formula  symmetry  case  method  result  lab value
trigonal B4P3Sb  P3m1, #156  uniaxial [1-100] strain of -0.5%  GFN1-xTB (tight binding)  lowest optical phonon at the zone centre (negative if imaginary) 88.71 cm⁻¹  -
tetragonal InAl2N3  I-4m2, #119  at 5 GPa  GGA-PBEsol  lowest optical phonon at the zone centre (negative if imaginary) 155.0 cm⁻¹; mean lattice thermal conductivity at 300 K 98.77 W/(m K); lattice thermal conductivity across the c axis at 300 K 121.8 W/(m K); mean lattice thermal conductivity at 300 K with a single isotope of each element 99.49 W/(m K)  -
orthorhombic Hg3BeSeTe3  Pmm2, #25  -  GGA-PBEsol  lowest optical phonon at the zone centre (negative if imaginary) 20.54 cm⁻¹  -
orthorhombic BaCaZnBi2  Cmc21, #36  (001) plane strained biaxially by +0.5%  vdW-DF3-opt2  lowest optical phonon at the zone centre (negative if imaginary) 38.76 cm⁻¹  -
Lu2S2Te  P-3m1  -  r²SCAN  lowest optical phonon at the zone centre (negative if imaginary) 70.52 cm⁻¹; mean lattice thermal conductivity at 300 K 1.986 W/(m K); lattice thermal conductivity across the c axis at 300 K 1.962 W/(m K); mean lattice thermal conductivity at 300 K with a single isotope of each element 1.998 W/(m K)  -
trigonal ZnSe  P3m1, #156  -  r²SCAN  lowest optical phonon at the zone centre (negative if imaginary) 26.08 cm⁻¹; mean electronic relative permittivity 6.351; long-wavelength refractive index (mean over directions) 2.520  ZnSe (F-43m): refractive index 2.44 (at 2000 nm, 298 K); ZnSe (phase not stated): electronic permittivity 5.9 (optical dielectric constant)
monoclinic ordered InP0.5Sb0.5  Cm, #8  -  r²SCAN  lowest optical phonon at the zone centre (negative if imaginary) 37.09 cm⁻¹  -
Sr4ZnCdBi4  Cm  +3.6% biaxial strain in the (001) plane, other dimensions held  r²SCAN  lowest optical phonon at the zone centre (negative if imaginary) 41.10 cm⁻¹  -
hexagonal Zr2Se  P63/mmc, #194  (11-20) plane strained biaxially by +1.5%  LDA  lowest optical phonon at the zone centre (negative if imaginary) 78.26 cm⁻¹  -
monoclinic Pb4SnS5  C2/m, #12  -  r²SCAN  lowest optical phonon at the zone centre (negative if imaginary) -40.94 cm⁻¹  -
tetragonal BaAuSi3  I4mm, #107  -  SevenNet-0 (machine-learned potential)  lowest optical phonon at the zone centre (negative if imaginary) 52.05 cm⁻¹  -
CsTlCu2Br3Cl  P1  +1.2% biaxial strain in the (001) plane  GGA-PBEsol  lowest optical phonon at the zone centre (negative if imaginary) 18.92 cm⁻¹; mean electronic relative permittivity 3.789; long-wavelength refractive index (mean over directions) 1.946  -